Computed values

Se8 Sn2 Ta1 V1 [P2/m, monoclinic]
functional: HSE06+D3(BJ)
calculated band gap: 0.00 eV

Be1 Sb2 Sn1 [I-42d, tetragonal], (110) face, 14.9 Å slab
functional: GW (G0W0@r2SCAN)
calculated band gap: 0.56 eV

HfZrS2Se2 [P21/m], sheet, 4 layers
functional: MS1
remark: doubtful: the k-points may have missed a band edge, or a crossing of bands
electron affinity: 5.12 eV

Al2 N1 Sc6 [Fm-3m, cubic], neutral vacancy on the scandium sublattice, supercell of 36 atoms
functional: HLE17
density of states within about 0.4 eV of the Fermi level: 0.895 states/eV per atom

Co1 Si1 Ti1 [P-62m, hexagonal]
functional: DFT (PBEsol)
volume: 12.6 Å³ per atom

RhP3 [Im-3], neutral Ar interstitial, 32-atom cell
functional: DFT (PBEsol)
density of states within about 0.4 eV of the Fermi level: 0.126 states/eV per atom

Y6As3TeS2 [C2/m]
functional: HISS
density of states within about 0.4 eV of the Fermi level: 0.277 states/eV per atom

Pb2GeBr6 [P-31m], sheet, 1 layer
functional: rVV10
energy of formation: -0.99 eV per atom